Task: estimate the PBE+D3(BJ) result for 1T-SnSe₂ (space group P3̄m1) (biaxially strained by -3% in the (0001) plane).
Answer: strain energy Es 17.84 meV atom⁻¹ and avg. in-plane stress (+ = tension) -3.912 GPa

Task: estimate the MACE-MPA-0 (machine-learned potential) result for Cd₂MnSeTe₂ (space group Imm2) (biaxially strained by -1% in the (001) plane).
Answer: strain energy Es 0.828 meV atom⁻¹ and avg. in-plane stress (+ = tension) -0.403 GPa

Q: What does PET-OMat-S+D3(BJ) (machine-learned potential) give for ScHS₂ (space group Cmc2₁) ((010) biaxial strain, ε∥ = +1.5%, ε⊥ = 0)?
A: The strain energy Es is 3.449 meV atom⁻¹ and the avg. in-plane stress (+ = tension) is 1.852 GPa.

Q: What does PET-MAD-S 1.6 (machine-learned potential) give for fluorite CaF₂ (biaxially strained by -0.5% in the (111) plane)?
A: The strain energy Es is 0.228 meV atom⁻¹ and the avg. in-plane stress (+ = tension) is -0.588 GPa.